Simulation summary

transition-state theory on HSE06-D3(BJ)//r2SCAN+rVV10 gives the reaction Mo(CO)6 → Mo(CO)5* + CO at a full inhibitor layer of octylphosphonic acid (bound by OctPO3H2 + OH* → PC8H18O3* + H2O; 4.1 per nm²) on amorphous SiO2 surface with an OH density of 4.1 nm⁻² (at a gas pressure of 10 Pa, in a 1.45 nm² simulation cell) (remark: not checked against measurements; from a constrained structure, not a true saddle; one patch of a glass that a learned potential made; the slab has a lower form; with estimated vibrations) a log10 of the forward rate constant from the adsorbed state (s⁻¹) at 250 °C of -49.7.
transition-state theory on optB88-vdW//r2SCAN+rVV10 gives the reaction O-[C3H9Si]* + HfCpCl3 → O-Hf(C5H5)Cl2* + [C3H9Si]Cl (HfCpCl3 = trichloro(cyclopentadienyl)hafnium) at a full inhibitor layer of (dimethylamino)trimethylsilane (bound by SiMe3(NMe2) + H* → SiC3H9* + C2H7N; 2.5 per nm²) on amorphous HfO2 surface with an OH density of 6.7 nm⁻² (at a gas pressure of 10 Pa, in a 1.19 nm² simulation cell) (remark: not checked against measurements; one patch of a glass that a learned potential made; with estimated vibrations) a log10 of the forward rate constant from the adsorbed state (s⁻¹) at 250 °C of -11.5.
transition-state theory on optB88-vdW//r2SCAN+rVV10 predicts that the reaction [C5H7O2]* + Ru(tmm)(CO)3 → [C5H7O2]Ru(tmm)(CO)2* + CO (Ru(tmm)(CO)3 = tricarbonyl(trimethylenemethane)ruthenium) at a full inhibitor layer of acetylacetone (enol) (bound by Hacac → C5H7O2* + ½ H2; 2.5 per nm²), less one molecule per cell, on bare Ru(0001) (1.57 nm² cell, gas at 10 Pa) (remark: not checked against measurements; a higher saddle may lie on the way; from a constrained structure, not a true saddle; the top may be a constrained point on the way into the layer; with estimated vibrations) has a log10 of the forward rate constant from the adsorbed state (s⁻¹) at 250 °C of 5.9.
transition-state theory on r2SCAN+rVV10 predicts that the reaction [C2H5S]* + HfCp(NMe2)3 → NMe2* + [C2H5S]Hf(C5H5)(NMe2)2 (HfCp(NMe2)3 = (cyclopentadienyl)tris(dimethylamido)hafnium) at a full inhibitor layer of ethanethiol (bound by EtSH → C2H5S* + ½ H2; 6.1 per nm²) on bare W(110) (1.48 nm² cell, gas at 10 Pa) (remark: not checked against measurements; from a constrained structure, not a true saddle; with estimated vibrations) has a log10 of the forward rate constant from the adsorbed state (s⁻¹) at 250 °C of -50.8.
transition-state theory on rev-vdW-DF2//r2SCAN+rVV10 predicts that the reaction [C2H3O2]* + HfI4 → I* + [C2H3O2]HfI3* at a full inhibitor layer of acetic acid (bound by AcOH → C2H3O2* + ½ H2; 6.7 per nm²) on clean Cu(111) (at a gas pressure of 10 Pa, in a 1.48 nm² simulation cell) (remark: not checked against measurements; from a constrained structure, not a true saddle; the top may be a constrained point on the way into the layer; with estimated vibrations) has a log10 of the forward rate constant from the adsorbed state (s⁻¹) at 250 °C of 9.4 and a log10 of the reaction probability at 250 °C of -5.8.
transition-state theory on optB88-vdW//r2SCAN+rVV10 gives the reaction [C5H4N]* + MoF6 → F* + [C5H4N]MoF5* at a full inhibitor layer of pyridine (bound by pyridine → C5H4N* + ½ H2; 4.6 per nm²) on clean Mo(110) (at a gas pressure of 10 Pa, in a 1.54 nm² simulation cell) (remark: not checked against measurements; each molecule is taken to wait as the bound ion; from a constrained structure, not a true saddle; the adsorbed precursor is ionized, so this holds only at about one per cell; with estimated vibrations) a log10 of the forward rate constant from the adsorbed state (s⁻¹) at 400 °C of -3.4.
transition-state theory on optB88-vdW//r2SCAN+rVV10 predicts that the reaction [C6H6N]* + RuCpEt(CO)2 → [C6H6N]Ru(C5H5)Et(CO)* + CO (RuCpEt(CO)2 = dicarbonyl(cyclopentadienyl)(ethyl)ruthenium) at a full inhibitor layer of aniline (bound by aniline → C6H6N* + ½ H2; 4.5 per nm²), less one molecule per cell, on pristine (100) surface of TiN (at a gas pressure of 10 Pa, in a 1.78 nm² simulation cell) (remark: not checked against measurements; from a constrained structure, not a true saddle; with estimated vibrations) has a log10 of the forward rate constant from the adsorbed state (s⁻¹) at 250 °C of -19.7.